A surface W atom (bonded to 10 W, and to Hf of the adsorbate; level with the adsorbate-free surface's top heavy atom) beside the adsorbed product of the step Hf(NMe2)4 → Hf(NMe2)3* + NMe2* on bare W(110) (coverage 0.88 per nm²) was studied in r2SCAN on r2SCAN+rVV10 geometries (remark: the product may have lower forms), where its initial-state Bader charge of W (no core hole) equals -0.28 e and its Q_Bader of W (final state, incl. core-hole charge) equals -0.90 e.